Computed values

At the r2SCAN level, Hg on Al's site in alpha-Al2O3 in R-3c (in its lowest form at each charge) (remark: not checked against measurements) shows a minimum eigenvalue of the elastic dipole tensor P(q = -1), electron chemical potential at the VBM (positive for a defect that expands the host) of 11.8 eV, an intermediate principal value of the elastic dipole tensor (positive = expansive) for charge state -1, Fermi level at the VBM of 29.1 eV and a maximum eigenvalue of the elastic dipole tensor P_ij for q = -1 and E_F = E_VBM (positive = expansive) of 29.1 eV.
According to r2SCAN, W at a Σ = 11 (113)[1-10] symmetric tilt GB in body-centred cubic Mo (solute on the Mo site 2.8 Å away from the interface plane, boundary area of 0.99 nm² per solute atom) (remark: this method missed its lab check) has an energy change on moving the solute from a substitutional site in bulk Mo to the segregation site of 0.03 eV.
At the r²SCAN with semicore states level, an O atom (bonded to 1 In, 1 Ga and 2 Zn at 2.01 to 2.26 Å) in amorphous mixed oxide of indium, gallium and zinc in the atomic proportions 1:3:6 (melt-quench model no. 2, without defects) (remark: such values missed their lab check; a learned potential made the glass) shows a C_Q(¹⁷O) of 2.42 MHz.
According to scalar-relativistic Hartree-Fock, a single gas-phase pair of neutral W and Pb atoms (head-on impact, CM-frame energies, lowest electronic state obtained) (remark: not checked against measurements) has a minimum interatomic separation R_min in a collision at 300 eV of 1.038 Å, a minimum interatomic separation R_min in a collision at 1000 eV of 0.787 Å and a minimum interatomic separation R_min in a collision at 3000 eV of 0.592 Å.
According to r²SCAN+rVV10, a 2-atom W cluster on Si(100)-(2×1), with one F on each dimer atom (lowest form found, including any reaction with the surface) (remark: an atom lies within the surface; it reacts with the surface, and a lower structure may well be missing) has a shortest W-W bond length in the cluster of 2.34 Å, a nearest-neighbor distance to a surface F atom of 1.87 Å, a Hirshfeld net spin population N↑ − N↓ of the cluster of 0.0 μ_B and an adhesion energy relative to the free cluster frozen in its supported geometry (positive = bound) of 7.60 eV.
At the HSE06 level, O interstitial in low-density amorphous InGaZnO4 (4.75 g/cm³) (remark: a learned potential made the glass; not checked against measurements, and a related check on crystals missed) shows a spread (1σ) of the 0/-2 defect transition level over sites of 0.19 eV and a standard deviation across defect sites of the 0/-2 thermodynamic transition level measured from the valence band edge of 0.25 eV.
According to DD-r²SCAN, Os replacing Si (Os_Si) in β-Si3N4 (spin state with total moment 0 μB for defect charge -2 and 1 μB for defect charge -3) (remark: one charge is never the lowest (negative U); the spin is unsure; such barriers missed their lab check, and real ones can be far lower) has an E_b (Marcus), electron capture, q = -2 of 0.32 eV.
At the HSE06 level, Mn on Hf's site in monoclinic HfO2 in P21/c (charge +1, spin 2, about C1 symmetry, nucleus: Mn with 6 O at 1.84 to 2.07 Å, part of the defect and with the most spin) (remark: transition-metal guests' couplings missed their lab check; the ground state is unsure; the orbital term is left out, and may be large) shows a ⁵⁵Mn principal hyperfine coupling constant of smallest magnitude of -90.0 MHz, an intermediate-magnitude principal value of the ⁵⁵Mn hyperfine tensor of -97.5 MHz, an A(⁵⁵Mn) principal value of largest magnitude of -99.6 MHz and a ⁵⁵Mn A_iso (core-polarisation contribution) of -196 MHz.
According to B3LYP-D4/C-PCM with no outer waters, [Hf(C6H5O2)(OH)(H2O)5]2+ (solvent: water) (dodecahedral, singlet, ligand bound by 1 phenolic O and 1 phenolic OH, protonated at coordinated phenolic O; ligand, in any protonation state: catecholate) has a max. harmonic vib. freq. of 3825 cm-1.
At the RPBE level, GaAs in No. 216 (under uniaxial tension along [111], all other stress components relaxed) shows a tensile Cauchy stress σ at a strain of 14% of 9.56 GPa, a tensile Cauchy stress σ at a strain of 15% of 9.55 GPa, a tensile Cauchy stress σ at a strain of 16.2% of 9.24 GPa and a tensile Cauchy stress σ at a strain of 17.5% of 8.78 GPa.
According to HSE06 on r²SCAN+rVV10 geometries, polar orthorhombic (Pca21) HfO2 with Ba on 3.12% of the cation sites and compensating vacancies on 1.56% of the O sites ((111) film at 0% biaxial strain, one quasi-random Hf31BaO63 cell, uniform polarization reversal with the polar and spacer layers swapping roles) (remark: not checked against measurements; may be too low, as this method's own top may lie elsewhere; another path to the same state is lower) has an energy barrier to polarisation reversal, ΔE_b of 59.9 meV per formula unit.
According to ωB97M-V//r²SCAN+rVV10, the etch step (*O)2Si(OH)2 + HF(g) → (*O)2SiF(OH) + H2O(g) (HF replacing OH, with a neighbouring group of the surface as the proton's relay) on a-SiO2, surface OH number density = 4.1 per nm² (Si site with initial Si–O bond lengths of 1.60, 1.63, 1.64 and 1.64 Å, cell area 1.45 nm²) (remark: r2SCAN+rVV10 missed its lab check on barriers; one patch of a glass that a learned potential made; one site of one small amorphous model; the surface is metastable, as it has a lower form) has an intrinsic barrier from the adsorbed state of 0.98 eV, a TS energy relative to separated reactants of 0.28 eV and an activation energy of the reverse reaction, measured from the adsorbed products of 0.64 eV.
At the r²SCAN+rVV10 level, a shorted capacitor of polar (Pca21) Hf0.5Zr0.5O2 (001) between Cu(110) electrodes (8 cation planes thick, ordered alloy, fcc Cu strained to fit the film, abrupt single-domain model, polarization counted from cubic fluorite) (remark: not checked against measurements) shows an out-of-plane zero-field polarization of the structure at the film center, relative to cubic fluorite of 58.9 μC cm⁻², a D-field in the middle of the film of 59.3 μC cm⁻², an out-of-plane strain ε_33 at the film's midplane (reference: bulk at the same in-plane lattice) of -0.3 % and a bulk-averaged out-of-plane polar cation–anion offset Δz_bulk of 0.29 Å.
According to rev-vdW-DF2, the bond-breaking step that turns adsorbed CNH into adsorbed CN plus hydrogen adatom on N/Ti-terminated TiN(100) has a N-H bond length in the transition state (breaking bond) of 1.20 Å, a magnitude of the imaginary frequency at the transition state in the rigid-slab approximation of 642 cm-1, a q_ads(TS), net Bader charge of -0.21 e and a zero-point energy correction to the forward activation energy of -0.22 eV.
At the LDA level, scandium and tantalum co-doped ZrO2, monoclinic P21/c polymorph, 12.5% and 12.5% of cation sites respectively (no applied stress, one SQS realization with cell contents Zr24Sc4Ta4O64) (remark: not checked against measurements) shows a ΔE vs. Pca2_1 of -42.4 meV per formula unit.
According to r2SCAN, V_O defect in the interface region of a-ZrO2 on a-SiO2 (depth 2.7 Å in a-ZrO2 from interface 1, site with 3 Zr bonds, Fermi level at the a-ZrO2 valence-band maximum, referenced to O2 molecules) (remark: one site in one model; includes a wider rearrangement of the stack; not converged with the cell's size; not checked against measurements) has an E_f (q = +1) of 1.79 eV and an E_f (q = 0) of 5.68 eV.
According to r²SCAN-D4//ωB97X-D3(BJ), the gas-phase ion-pair formation e⁻ + ZnF(acac) → ZnF⁻ + acac⁺ (rearranged) + e⁻ (acac: acetylacetonato) (remark: not checked against measurements) has a minimum energy thermochemically required for the reaction at 0 K of 10.55 eV.
According to r2SCAN, wz-GaN:Mg,Hf with 8.33% Mg and 8.33% Hf as percentages of all cation sites ((0001) layer biaxially strained by 0%, one Ga40Mg4Hf4N48 quasirandom cell, no configurational averaging) (remark: not checked against measurements) has a piezoelectrically stiffened longitudinal sound velocity along the c axis of 7.29 km/s.
According to r²SCAN+rVV10, one W atom on free-standing graphene with a divacancy whose 4 rim atoms are replaced by N and O in turn (at its deepest site) (remark: a lower state that displaces an atom of the sheet isn't counted) has an out-of-plane distance from the center plane of the sheet of 0.18 Å, a net atomic charge of W from Bader analysis of 1.85 e, a μ_W (Hirshfeld) of 1.52 μ_B, a total spin magnetic moment of 2 μ_B, a nearest-neighbor W–O distance of 1.95 Å and a nearest-neighbor W–C distance of 2.02 Å.
At the PBEsol level, the asymmetric 33.6° grain boundary (-2 -13 5)/(-3 -3 2) (Σ33) in fcc Cu (remark: not checked against measurements) shows a γ_GB of 1.14 J/m².
At the HSE06 at r²SCAN's lattice level, an interstitial N atom (N_i) in bixbyite In2O3 (charge +2, C1 symmetry, local vibrational mode: the 3rd highest of 3, mostly of atoms other than the defect's N) (remark: its lab check passed, but had no case like this) shows a ν_harm of 775 cm-1.
According to r2SCAN, a Ga atom (neighbours O at 1.84, 1.93, 1.96 and 2.08 Å; H at 1.60 Å; nearest metal Ga at 2.86 Å; 1.6 Å from the defect) at interstitial H (charge -1; as H on metal; nearest metals Ga at 1.6 Å, Ga at 1.7 Å, Ga at 2.9 Å, Ga at 3.1 Å and Ga at 3.2 Å) in amorphous mixed oxide of indium, gallium and zinc in the atomic proportions 1:4:1 (remark: such values missed their lab check; a learned potential made the glass; usually not the lowest form at this charge) has a C_Q(⁷¹Ga) of -15.7 MHz and a η_Q of 0.19.
According to scalar-relativistic LDA, a single gas-phase pair of neutral Rh and Pb atoms (spin treatment: unrestricted, state: lowest found) (remark: unlike r2SCAN's) has a net number of unpaired spins at a separation of 1.3 Å of 1.
At the LAK ΔSCF on r²SCAN geometries level, an Al atom (bonded to 4 O at 1.69 to 1.81 Å; 5.4 Å into the amorphous Al2O3 from the electrode's outer plane) in a stack of sandwich of non-crystalline Al2O3 between tungsten (110) slabs enriched in oxygen by 6.2 atoms per nm² (remark: atoms' shifts narrowly missed their lab check; one small model of the interface; the stack has a lower, rebuilt form; the oxide's binding energies are probably too high) shows an Al 2p core-electron binding energy (CEBE) from the Fermi level, with one-line calibration to experiment of 75.03 eV.